Calculated properties

Formula	Space group	System	Functional	Remark	Result
triclinic LiYI4	No. 2	-	r²SCAN+D3(BJ)	-	directional harmonic mean hole mass ⟨1/mh*⟩⁻¹ 0.926 m_0; energy relative to the P2/m ordering -4.242 meV/atom
cubic Xe	No. 225	at 8 GPa	rev-vdW-DF2	-	directional harmonic mean hole mass ⟨1/mh*⟩⁻¹ 0.649 m_0
orthorhombic Ba2In2O5	-	-2% uniaxial strain along [010]	r2SCAN	doubtful	directional harmonic mean hole mass ⟨1/mh*⟩⁻¹ 0.692 m_0
C5H7F2N5	Pnma	-	r²SCAN+D3(BJ)	-	directional harmonic mean hole mass ⟨1/mh*⟩⁻¹ 2.733 m_0